{"formula": "cubic BN (F-43m) containing 5.3×10²¹ cm⁻³ substitutional C on B sites (6.25% site fraction)", "case": "periodic dopant array, charge state q = 0, cell fixed to the undoped r2SCAN lattice, local symmetry 3m, no SOC", "xc": "TASK on r2SCAN geometries", "remark": "not checked against measurements; the valence band edge is ill-defined", "ΔE on doping, lowest split VBM level (minority spin) [eV]": -1.337, "minority-spin spectral weight of the lowest level of the split valence band edge [%]": 8, "ΔE on doping, 2nd-lowest split VBM level (minority spin) [eV]": -0.124, "minority-spin spectral weight carried by the second-lowest level arising from the splitting of the valence band maximum (VBM) [%]": 64, "shift on doping of the third-lowest level into which the valence band edge splits, minority spin [eV]": 0.712, "spectral weight of the third-lowest level into which the valence band edge splits, minority spin [%]": 24}
{"formula": "orthorhombic HfO2 (hafnia)", "sg": "Pca2_1, orthorhombic", "case": "Ti_{Hf}-N_{O} associate, charge +3, at a 3-fold site of O, C1 symmetry, local vibrational mode: the only one", "xc": "PBEsol at r2SCAN's lattice", "remark": "its lab check passed, but had no case like this; the structure may be metastable in r2SCAN", "harmonic frequency ω [cm⁻¹]": 944}
{"formula": "SiBrCH3 adsorbed on a Si-terminated ZrSi2(021) slab (axes c < a < b)", "xc": "r2SCAN+rVV10//rev-vdW-DF2", "remark": "the same calculation in rev-vdW-DF2 missed its lab check", "formation energy with CH4(g), SiH4(g), HBr(g) and H2(g) as reference species [eV]": -1.66}
{"formula": "Br-terminated Si(100)-(2×1) (one Br per dimer atom)", "case": "one impact of a neutral 5 eV F atom, normal-incidence trajectory, lateral offset 0.93 Å from Br (2.1 Å above top) and 0.70 Å from Si (at top), T = 0 K, evaluated when the force on the projectile is greatest", "xc": "DFT (r2SCAN)", "remark": "not checked against measurements; one trajectory, not a mean", "PE vs. resting slab + distant projectile [eV]": 2.39}
{"formula": "zincblende boron arsenide", "case": "H_{i}-C_{As} associate, charge -1, C3v symmetry, local vibrational mode: the 2nd highest of 7 found about its light atoms, a bend or wag of H across its bond to B, 2-fold degenerate", "xc": "RPBE at r2SCAN's lattice", "remark": "further local modes may be missing", "harmonic mode frequency ω (64-site supercell, Brillouin zone sampled at one point) [cm⁻¹]": 882}
{"formula": "Pt(NH2)Cl(CO)2 + NH3 → Pt(NH2)2(CO)2 + HCl (gas-phase protonolysis)", "xc": "CCSD(T)//ωB97X-D3(BJ)", "remark": "the same calculation in ωB97M-V missed its lab check on transition metals' reaction enthalpies", "ΔrH(298 K) [kJ/mol]": 86.2}
{"formula": "wurtzite aluminum nitride", "case": "S_{N}-Ca_{Al} associate, lowest-energy configuration for each charge state", "xc": "DD-r2SCAN", "remark": "not checked against measurements", "P_min (q = +1, EF at VBM), lowest principal value of the elastic dipole tensor Pij (P > 0 for expansion) [eV]": 32.1, "intermediate principal value of the force dipole tensor (elastic dipole, positive for dilation of the crystal) in the +1 charge state, EF at the valence band top [eV]": 32.2, "P1 in the +1 charge state for EF = Ev (elastic dipole principal values ordered P1 ≥ P2 ≥ P3, positive for dilatation of the crystal) [eV]": 33.4}
{"formula": "Y on Mo's site beside a vacancy of Te in free-standing monolayer 2H-MoTe2", "xc": "dielectric-dependent range-separated hybrid r2SCAN", "remark": "such values missed their lab check", "(0/1+) donor level above the valence band [eV]": 0.16, "(0/1+) donor level below the conduction band [eV]": 1.74, "CTL (+1/0) w.r.t. vacuum [eV]": -5.24, "(1-/0) acceptor level above the valence band [eV]": 0.90, "(1-/0) acceptor level below the conduction band [eV]": 1.00, "CTL (0/-1) w.r.t. vacuum [eV]": -4.50}